First-principles data

Σ9(221)[1-10] STGB in CsCl-type NiAl with Cl substituted for Ni, solute coverage 4.06 atoms/nm² by LAK + Landauer transport (remark: the same calculation in r2SCAN missed its lab check on pure metals' clean boundaries; a lower structure may exist; the solute changed the boundary's structure; may not be converged) → Δγ_GB (specific resistance change from the clean GB) 1.19 fΩ m², resistance-area product 2.36 fΩ m², average electron reflection coefficient 71.5 %, G/A (Landauer) 0.3021 ×10¹⁵ S/m²
W impurity in a Σ3(110) twist boundary of BCC Mo, occupying Mo lattice sites, 1.19 solutes per nm² by r²SCAN + Landauer transport (remark: this method missed its lab check on pure metals' clean boundaries; the solute hardly binds there; the solute's site lies off the boundary plane; may not be converged) → Δγ_GB (specific resistance change from the clean GB) 0.008 fΩ m², resistance-area product 0.768 fΩ m², average electron reflection coefficient 47.0 %, G/A (Landauer) 0.6128 ×10¹⁵ S/m²
fcc Rh Σ3(111)[1-10] symmetric tilt GB (coherent twin) with O solute, interstitial impurity, 5.33 impurity atoms per nm² by LAK + Landauer transport (remark: the same calculation in r2SCAN missed its lab check on pure metals' clean boundaries; the solute hardly binds there; the solute's site lies off the boundary plane; may not be converged) → Δγ_GB (specific resistance change from the clean GB) 0.439 fΩ m², resistance-area product 0.507 fΩ m², average electron reflection coefficient 53.1 %, G/A (Landauer) 1.048 ×10¹⁵ S/m²
C at the Σ5 (210)[001] symmetric tilt grain boundary of Cu (fcc), interstitial impurity, 3.5 impurity atoms per nm² by PBEsol + Landauer transport (remark: the same calculation in r2SCAN missed its lab check on pure metals' clean boundaries) → Δγ_GB (specific resistance change from the clean GB) 0.26 fΩ m², resistance-area product 0.400 fΩ m², average electron reflection coefficient 31.7 %, G/A (Landauer) 0.7920 ×10¹⁵ S/m²